Calculated properties

crystal, space group, system, theory, result
Mn6Si2B, P-62m, (11-20) surface, r²SCAN, surface energy 1.9 J/m2
monoclinic La4Mg3Ir2, "P2/m, No. 10", -, r²SCAN, magnetic moment 0.0 μB/atom
triclinic Na8Li9Fe4O16, "P1, No. 1", -, r²SCAN+U, density 2.88 g/cm³; energy above competing phases 57 meV/atom
(103) tetragonal Ti2NiAl3 surface, "P4/mmm, No. 123", ISPIN = 1, r²SCAN, work function 4.6 eV
(310) tetragonal Cu4Ag surface, "I4/m, No. 87", -, r²SCAN, work function 4.4 eV
SrCuF4, I4/mcm, -, r²SCAN+U, largest atomic moment 0.79 μB; magnetisation 0.00 T; lead of parallel spins over the best other order -1 meV per magnetic atom
tetragonal Y4Fe3Al16, "P4/mmm, No. 123", -, r²SCAN, volume 18 Å³/atom
rhombohedral Sc3Hf5N8, "R-3m, No. 166", neutral N vacancy, r²SCAN, change of the net moment by a vacancy 0.00 μB